First-principles data

* solid Bi(iPr)3, molecular crystal, space group Pc, 2 formula units per primitive cell: rev-vdW-DF2 average Bi–C bond length 2.324 Å, closest approach of hydrogen atoms in different molecules 2.23 Å, shortest intermolecular C···H distance 2.92 Å, closest approach of carbon atoms in different molecules 3.58 Å, shortest intermolecular Bi···C distance 3.92 Å
* solid Bi(Me)3, molecular crystal, SG P-1, 2 f.u./primitive cell: rev-vdW-DF2 average Bi–C bond length 2.290 Å, closest approach of hydrogen atoms in different molecules 2.36 Å, shortest intermolecular C···H distance 3.11 Å, closest approach of carbon atoms in different molecules 3.82 Å, closest approach of bismuth atoms in different molecules 3.92 Å